Simulation summary

Within r2SCAN, a Ti_Zn center in zinc-blende ZnS is found to have a QTAIM charge of the Ti atom with the defect in the +2 charge state of 1.85 e, a QTAIM charge of the Ti atom with the defect in the +1 charge state of 1.70 e and a QTAIM charge of the Ti atom with the defect in the 0 charge state of 1.42 e.

A top Ti atom (originally bonded to 4 O and 2 F) carrying 3 H (the surface has 3 F fewer) on anatase TiO₂(101) covered with 10.3 F per nm² (1.16 nm² supercell) was studied in r2SCAN+rVV10 (remark: a state may be metastable), where its net Bader charge on the Ti atom equals 2.14 e, its total Bader charge of the ligands equals -1.26 e, its outward relaxation of the Ti atom equals -0.24 Å, its shortest titanium–surface bond length equals 1.82 Å and its number of bonds still linking the Ti atom to the surface equals 4.